Simulation summary

Calculations on thermal ALD of Al3Sc on Al/Sc-terminated Al3Sc(111) from Sc(MeCp)3, then Al(C2H5)3 (doses: 10 Pa for 2 s then 100 Pa for 10 s, with 5 s purges) with a mean-field microkinetic model on RPBE//rev-vdW-DF2 (worse than guessing on published processes) (remark: this model missed its lab check; growth from the precursor alone may be false; the precursor already loosens a ligand as it lands; the model has no sink for the precursor's carbon, so any that stays limits growth; no growth of Al3Sc; that may be false, as this functional puts deposition too far uphill; not yet steady) yield a net number of Al atoms deposited per unit area per cycle at 300 °C of 0.00 atoms/nm², a net number of Sc atoms deposited per unit area per cycle at 300 °C of 0.00 atoms/nm², a net number of Al atoms deposited per unit area per cycle at 400 °C of 0.0052 atoms/nm² and a net number of Sc atoms deposited per unit area per cycle at 400 °C of 0.00 atoms/nm².
Calculations on the reaction SiH2Cl2(g) → SiHCl2* + H* (dissociative adsorption) at the two atoms of one dimer (bare Si and bare Si) on clean silicon (001) 2×1 surface with one antimony atom in the nearest like top-layer site not bonded to the site (cell cross-section 2.36 nm² parallel to the surface) with HSE06-D3(BJ)//r2SCAN+rVV10 (remark: r2SCAN+rVV10 missed its lab check on barriers) yield an activation barrier from the adsorbed state of 0.20 eV, a transition-state energy relative to the separated reactants of -0.39 eV, a reverse barrier of 2.19 eV and a max(Ej − Ei) over all states i and later states j of the reaction path of 0.20 eV.
Calculations on the reaction Mo(CO)6 → Mo(CO)5* + CO* (dissociative adsorption) on clean copper (111) surface (cell cross-section 0.88 nm² parallel to the surface) with r2SCAN+rVV10 (remark: not checked against measurements) yield a ΔE_ads before reaction (negative if bound) of -0.66 eV, a reaction energy relative to the separated reactants of -1.77 eV and a reaction energy for the lowest-energy site found, from separated reactants to product of -1.87 eV.
With r2SCAN, we obtain for an O atom (bonded to 2 In and 3 Zn at 2.00 to 2.39 Å) in amorphous indium-zinc oxide (1:3 In:Zn) (melt-quench model no. 2, without defects) (remark: such values missed their lab check; a learned potential made the glass) a ¹⁷O NMR quadrupolar coupling parameter C_Q of -2.44 MHz and a quadrupolar asymmetry parameter ηQ of 0.81.